According to DFT (PBEsol), a neutral vacancy on the Cr sublattice in a sheet of CrCu2S4 (28-atom cell) has an out-of-plane distance between the outermost atoms of 2.938 Å, a mean outward relaxation of the nearest neighbours around the defect of -0.427 Å and a maximum atomic displacement in the host lattice of 0.707 Å.
According to hybrid DFT (HSE06), a neutral N vacancy (site 2 of 7) in In8N7As (Pm) (32-atom cell) has a density of electronic states g(E) within roughly 0.4 eV on either side of the Fermi level of 0.110 states/eV per atom.
At the optB88-vdW level, a substitutional Pb impurity at the Al site in rhombohedral Al3NiTa2 (R-3m) (1 in 12) (remark: doubtful: it includes the strain energy of another functional's geometry) shows an energy of substitution of 2.99 eV.
At the PBE0 level, a neutral vacancy on the Se sublattice (next to 1 Cd, 2 Hg and 1 Zn) in monoclinic ordered Cd0.25Hg0.25Zn0.5Se (Pm) (32-atom cell) shows a theoretical largest energy gap near the Fermi level of 2.608 eV and a theoretical highest occupied to lowest unoccupied eigenvalue gap of 2.608 eV.
According to DFT (PBEsol), orthorhombic ordered Hf0.25Ti0.75N (Pmmm) has a density of electronic states g(E) within roughly 0.4 eV on either side of the Fermi level of 0.386 states/eV per atom.
According to DFT (r2SCAN), monoclinic ordered Ba0.5Sr1.5CuAsO (Pm) has an incompressibility of 59 GPa.
According to DFT (PBEsol), trigonal InAg2Au (P-3m1) (remark: without LO-TO splitting) has a top zone-centre optical mode of 168 cm^-1.
According to hybrid DFT (HSE06), a substitutional Sn impurity at the As site (site 2 of 4) in tetragonal ordered GaAs0.625Sb0.375 (P-4) (1 in 10) has a theoretical largest energy gap near the Fermi level of 0.767 eV and a theoretical highest occupied to lowest unoccupied eigenvalue gap of 0.000 eV.
According to hybrid DFT (HSE06), a (110) film of MgF2 (about 10 Å thick) has an EA of 2.35 eV.
According to DFT (r2SCAN), tetragonal SnMg3Se4 (I-42m) has an a of 6.176 Å and a unit-cell parameter c of 12.15 Å.
At the MS1 level, an atomically thin sheet of trigonal Mo2WO8 (P-3m1) (1 layer) shows a work function φ of 5.83 eV.
According to vdW-DF2, the (010) facet of monoclinic Cd5MgTe6 (Cm) (6.9 Å film) has an IP of 5.66 eV.
According to DFT (r2SCAN), Cu3Sn (P63/mmc) has an a of 5.529 Å, a unit-cell parameter c of 4.257 Å, a D_calc of 9.117 g/cc, a mean NN distance of 2.613 Å and a shortest interatomic distance of 2.575 Å. In experiments on Cu3Sn (phase not stated), the density is 8.9 g/cm³ (298 K).
At the DFT (PBEsol) level, monoclinic RuLa3Te (C2/m) shows a Debye temperature ΘD from the average sound velocity of 191.6 K.
According to r2SCAN+D3(BJ), Hf2ZrTiSe8 (P2/m) has a theoretical largest energy gap near the Fermi level of 0.314 eV and a theoretical highest occupied to lowest unoccupied eigenvalue gap of 0.314 eV.
At the hybrid DFT (HSE06) level, the (0001) facet of hexagonal LaMg3 (P63/mmc) (5.2 Å film) shows a density of electronic states g(E) within roughly 0.2 eV on either side of the Fermi level of 0.872 states/eV per atom.